DFT results

[a collision-limit estimate on ωB97M-V//PBE0-D3(BJ)] gas-phase reaction [CaBr2]2 → 2 CaBr2 (remark: not checked against measurements): maximum possible log10 k∞ at 200 °C, k∞ in s⁻¹ = -5.1, maximum possible log10 k∞ at 300 °C, k∞ in s⁻¹ = -1.2, maximum possible log10 k∞ at 400 °C, k∞ in s⁻¹ = 1.6
[a collision-limit estimate on ωB97M(2)//PBE0-D3(BJ)] gas-phase reaction NbCl5(PH3) → NbCl5 + PH3 (remark: not checked against measurements): maximum possible log10 k∞ at 200 °C, k∞ in s⁻¹ = 11.2, maximum possible log10 k∞ at 300 °C, k∞ in s⁻¹ = 12.3, maximum possible log10 k∞ at 400 °C, k∞ in s⁻¹ = 13.1
[a collision-limit estimate on r²SCAN-D4//PBE0-D3(BJ)] gas-phase reaction Zr(NH2)(OMe)3 → Zr(OMe)3 + NH2 (remark: not checked against measurements): maximum possible log10 k∞ at 200 °C, k∞ in s⁻¹ = -24.1, maximum possible log10 k∞ at 300 °C, k∞ in s⁻¹ = -16.7, maximum possible log10 k∞ at 400 °C, k∞ in s⁻¹ = -11.5
[a collision-limit estimate on ωB97M(2)//PBE0-D3(BJ)] gas-phase reaction BiEt → Bi + Et (remark: not checked against measurements): maximum possible log10 k∞ at 200 °C, k∞ in s⁻¹ = -0.6, maximum possible log10 k∞ at 300 °C, k∞ in s⁻¹ = 2.4, maximum possible log10 k∞ at 400 °C, k∞ in s⁻¹ = 4.5